## InN [F-43m], P substituting for In, 1 in 16
r2SCAN+D4 results
remark: doubtful
substitutional energy: 0.23 eV